Computed values

| crystal | system | functional | remark | segregation energy from a substitutional site in bulk CuAl2 (negative if bound) [eV] |
|---|---|---|---|---|
| Co substitution for Al at the Al-terminated θ-CuAl2(001) ∥ Ta-terminated WC-type TaN(0001) CSL interface | most compressed Al site substituted (one solute per 1.08 nm²), 3:15 commensurate cells, misorientation 15°, TaN strains 0.1% and -3.7% | r2SCAN meta-GGA | not checked against measurements; an idealized interface, with no sites tried inside the TaN; it has split into two defects; the solute relaxes over 1 Å off that site | -0.85 |